crystal; system; method; remark; co-adsorption energy of both molecules before reaction (negative if bound) [eV]; reaction energy (from the separated reactants to the separated products) [eV]
α-cristobalite SiO2(101) with 4.9 Cl per nm²; etch step (*O)3SiCl + HF(g) + NH3(g) → (*O)3SiF + HCl(g) + NH3(g) (HF replacing Cl, with NH3 as the proton's relay), 1.63 nm² cell; r2SCAN+rVV10; not checked against measurements; -1.08; -0.55